DFT results

Within PBE, HfTiSe4 (P-4m2) (at 4 GPa) is found to have a V/N of 21.7 A^3/atom.
Within PBE, ordered Ta0.5Nb0.5 (No. 129) (75% unlike-species pairs, P4/nmm ordering) is found to have a V/N of 18.2 A^3/atom.
Within PET-OMat-S (machine-learned potential), AgInSSe (Cc) is found to have a V/N of 27.0 A^3/atom.
Ti4HgPbC2 (P-6m2) (-1% biaxial strain in the (11-20) plane) was studied in MACE-MPA-0 (machine-learned potential), where its V/N equals 15.2 A^3/atom.
Within rev-vdW-DF2, Cd4S2SeTe (No. 6) (remark: doubtful: it relaxed to a cell whose proportions differ from the given one's by over 8%) is found to have a V/N of 24.3 A^3/atom.
Within LDA, CoSnH3 (No. 63) (4 GPa) is found to have a V/N of 8.8 A^3/atom.
Within LDA, SnSi2Ge3 (No. 44) (-1% [010] uniaxial strain) is found to have a V/N of 22.7 A^3/atom.
Within PET-MAD-S 1.6 (machine-learned potential), Ta5MoN6 (No. 187) (+2.4% equibiaxial strain in (0001)) is found to have a V/N of 11.1 A^3/atom.